Simulation summary

crystal  space group  case  method  remark  formation energy with Fermi level in mid gap [eV]
antifluorite sodium sulfide  -  Mg dopant on a Na site, in the growth regime where the defect forms most readily  r²SCAN with HSE06 band edges  -  -0.71
ordered Ga<sub>0.5</sub>Al<sub>1.5</sub>O<sub>3</sub>  No. 148  Al self-interstitial, in the growth regime where the defect forms most readily  r²SCAN with HSE06 band edges  further charges may be stable  3.72
InGa3N4  Cm  Si on Ga's site, site 2a at 0.5 0 0.5, in equilibrium with the phases into which the crystal would decompose  r²SCAN with HSE06 band edges  -  -0.47
SnZnSbAs  No. 9  Sn on the Zn site, in the growth regime where the defect forms most readily  r²SCAN+rVV10 with HSE06 band edges  further charges may be stable  0.96